compound, system, functional, remark, result
gaseous Ga(EtCp)Me2, name: (ethylcyclopentadienyl)dimethylgallium, G0W0@ωB97X-D3(BJ)//ωB97X-D3(BJ), -, "vertical ionization energy from occupied level 1 (counted from the HOMO, degenerate levels as one) 8.1 eV"
gaseous BCl2(NMe2), name: dichloro(dimethylamino)borane, G0W0@ωB97X-D3(BJ)//ωB97X-D3(BJ), -, "vertical ionization energy from occupied level 1 (counted from the HOMO, degenerate levels as one) 9.9 eV; vertical ionization energy from occupied level 2 (counted from the HOMO, degenerate levels as one) 11.2 eV; vertical ionization energy from occupied level 3 (counted from the HOMO, degenerate levels as one) 11.8 eV; vertical ionization energy from occupied level 4 (counted from the HOMO, degenerate levels as one) 12.2 eV; vertical ionization energy from occupied level 5 (counted from the HOMO, degenerate levels as one) 13.1 eV; vertical ionization energy from occupied level 6 (counted from the HOMO, degenerate levels as one) 13.7 eV"
gaseous TiCpCl3, name: trichloro(cyclopentadienyl)titanium, G0W0@ωB97X-D3(BJ)//ωB97X-D3(BJ), not checked against measurements, "vertical ionization energy from occupied level 1 (counted from the HOMO, degenerate levels as one) 9.9 eV; vertical ionization energy from occupied level 2 (counted from the HOMO, degenerate levels as one) 10.9 eV; vertical ionization energy from occupied level 3 (counted from the HOMO, degenerate levels as one) 11.6 eV; vertical ionization energy from occupied level 4 (counted from the HOMO, degenerate levels as one) 12.0 eV; vertical ionization energy from occupied level 5 (counted from the HOMO, degenerate levels as one) 12.5 eV; vertical ionization energy from occupied level 6 (counted from the HOMO, degenerate levels as one) 12.5 eV"
gaseous Ge(CH2tBu)Cl3, name: trichloro(neopentyl)germane, G0W0@ωB97X-D3(BJ)//ωB97X-D3(BJ), -, "vertical ionization energy from occupied level 1 (counted from the HOMO, degenerate levels as one) 11.0 eV; vertical ionization energy from occupied level 2 (counted from the HOMO, degenerate levels as one) 11.7 eV; vertical ionization energy from occupied level 3 (counted from the HOMO, degenerate levels as one) 12.1 eV; vertical ionization energy from occupied level 4 (counted from the HOMO, degenerate levels as one) 12.3 eV; vertical ionization energy from occupied level 5 (counted from the HOMO, degenerate levels as one) 12.4 eV; vertical ionization energy from occupied level 6 (counted from the HOMO, degenerate levels as one) 12.7 eV"
gaseous MoO2(NMe2), name: (dimethylamido)dioxomolybdenum, G0W0@ωB97X-D3(BJ)//ωB97X-D3(BJ), not checked against measurements, "vertical ionization energy from occupied level 1 (counted from the HOMO, degenerate levels as one) 8.5 eV; vertical ionization energy from occupied level 2 (counted from the HOMO, degenerate levels as one) 10.0 eV; vertical ionization energy from occupied level 3 (counted from the HOMO, degenerate levels as one) 10.7 eV; vertical ionization energy from occupied level 4 (counted from the HOMO, degenerate levels as one) 11.2 eV; vertical ionization energy from occupied level 5 (counted from the HOMO, degenerate levels as one) 12.0 eV; vertical ionization energy from occupied level 6 (counted from the HOMO, degenerate levels as one) 12.9 eV"
gaseous ZnCl(NEt2), name: chloro(diethylamido)zinc, G0W0@ωB97X-D3(BJ)//ωB97X-D3(BJ), -, "vertical ionization energy from occupied level 1 (counted from the HOMO, degenerate levels as one) 8.2 eV"
gaseous TeBr, name: tellurium monobromide, G0W0@ωB97X-D3(BJ)//ωB97X-D3(BJ), not checked against measurements, "vertical ionization energy from occupied level 1 (counted from the HOMO, degenerate levels as one) 8.4 eV; vertical ionization energy from occupied level 2 (counted from the HOMO, degenerate levels as one) 8.7 eV; vertical ionization energy from occupied level 3 (counted from the HOMO, degenerate levels as one) 9.5 eV; vertical ionization energy from occupied level 4 (counted from the HOMO, degenerate levels as one) 11.3 eV; vertical ionization energy from occupied level 5 (counted from the HOMO, degenerate levels as one) 11.6 eV; vertical ionization energy from occupied level 6 (counted from the HOMO, degenerate levels as one) 12.0 eV"
gaseous Ir(CO)2, name: dicarbonyliridium, G0W0@ωB97X-D3(BJ)//ωB97X-D3(BJ), not checked against measurements, "vertical ionization energy from occupied level 1 (counted from the HOMO, degenerate levels as one) 8.1 eV; vertical ionization energy from occupied level 2 (counted from the HOMO, degenerate levels as one) 8.6 eV; vertical ionization energy from occupied level 3 (counted from the HOMO, degenerate levels as one) 8.9 eV; vertical ionization energy from occupied level 4 (counted from the HOMO, degenerate levels as one) 9.0 eV; vertical ionization energy from occupied level 5 (counted from the HOMO, degenerate levels as one) 9.5 eV; vertical ionization energy from occupied level 6 (counted from the HOMO, degenerate levels as one) 10.0 eV"
gaseous BMe2(NHMe), name: dimethyl(methylamino)borane, G0W0@ωB97X-D3(BJ)//ωB97X-D3(BJ), -, "vertical ionization energy from occupied level 1 (counted from the HOMO, degenerate levels as one) 9.9 eV; vertical ionization energy from occupied level 2 (counted from the HOMO, degenerate levels as one) 10.9 eV; vertical ionization energy from occupied level 3 (counted from the HOMO, degenerate levels as one) 12.3 eV; vertical ionization energy from occupied level 4 (counted from the HOMO, degenerate levels as one) 13.4 eV; vertical ionization energy from occupied level 5 (counted from the HOMO, degenerate levels as one) 13.7 eV; vertical ionization energy from occupied level 6 (counted from the HOMO, degenerate levels as one) 14.0 eV"
gaseous TaF5(AsH3), name: (arsine)pentafluorotantalum, G0W0@ωB97X-D3(BJ)//ωB97X-D3(BJ), not checked against measurements, "vertical ionization energy from occupied level 1 (counted from the HOMO, degenerate levels as one) 11.9 eV; vertical ionization energy from occupied level 2 (counted from the HOMO, degenerate levels as one) 14.2 eV; vertical ionization energy from occupied level 3 (counted from the HOMO, degenerate levels as one) 14.6 eV; vertical ionization energy from occupied level 4 (counted from the HOMO, degenerate levels as one) 14.8 eV; vertical ionization energy from occupied level 5 (counted from the HOMO, degenerate levels as one) 15.1 eV; vertical ionization energy from occupied level 6 (counted from the HOMO, degenerate levels as one) 15.5 eV"
gaseous InH(OtBu), name: (tert-butoxo)hydridoindium, G0W0@ωB97X-D3(BJ)//ωB97X-D3(BJ), not checked against measurements, "vertical ionization energy from occupied level 1 (counted from the HOMO, degenerate levels as one) 7.8 eV; vertical ionization energy from occupied level 2 (counted from the HOMO, degenerate levels as one) 9.6 eV; vertical ionization energy from occupied level 3 (counted from the HOMO, degenerate levels as one) 9.6 eV; vertical ionization energy from occupied level 4 (counted from the HOMO, degenerate levels as one) 10.3 eV; vertical ionization energy from occupied level 5 (counted from the HOMO, degenerate levels as one) 11.5 eV; vertical ionization energy from occupied level 6 (counted from the HOMO, degenerate levels as one) 12.1 eV"
gaseous ZrF(NH2), name: amidofluorozirconium, G0W0@ωB97X-D3(BJ)//ωB97X-D3(BJ), not checked against measurements; a ground state's spin is unsure, "vertical ionization energy from occupied level 1 (counted from the HOMO, degenerate levels as one) 6.7 eV; vertical ionization energy from occupied level 2 (counted from the HOMO, degenerate levels as one) 7.0 eV; vertical ionization energy from occupied level 3 (counted from the HOMO, degenerate levels as one) 10.1 eV; vertical ionization energy from occupied level 4 (counted from the HOMO, degenerate levels as one) 12.9 eV; vertical ionization energy from occupied level 5 (counted from the HOMO, degenerate levels as one) 14.2 eV; vertical ionization energy from occupied level 6 (counted from the HOMO, degenerate levels as one) 14.6 eV"